Calculated properties

| Crystal | Symmetry | Method | Remark | Net magnetic moment [μB per atom] | experiment |
|---|---|---|---|---|---|
| Mg1 Mn2 Ti1 | P4/mmm | WC | doubtful | 0.90 | - |
| cubic perovskite TlNiF3 | Pm-3m | MS1 | - | 0.00 | TlNiF3 (6H, P63/mmc): saturation moment per atom = 0.084 μB (77 K) |